Simulation summary

LiCd2GaSe3S in #9 | r2SCAN | atomic volume: 25.2 Å^3/atom
BaAuZn2Si in #107 | PBEsol | atomic volume: 20.7 Å^3/atom
Sc4AuAg2In in #166 | PET-OMAD-S (machine-learned potential) | atomic volume: 19.8 Å^3/atom
ZrS in P4/nmm | PET-OMat-S (machine-learned potential) | ΔH_f: -1.48 eV/atom
IrB2 in #59 | r2SCAN | reflectance (589 nm): 53.48 % | RI at 589 nm: 2.409 | k (589 nm): 3.016 | RI at 193 nm: 2.309 | k (193 nm): 1.629
Ba2Si3O8 in #4, -0.75% (001) biaxial strain | PBEsol (remark: without LO-TO splitting) | highest Γ-point phonon frequency: 1133 cm-1
CsNa2P in #160 | vdW-DF3-opt1 | calculated energy gap: 0.00 eV
NbW in Amm2, +0.8% uniaxial strain along [001] | r2SCAN | distance from Nb to its farthest first-shell neighbor: 3.299 Å | mean strain normal to the load axis: -0.315 %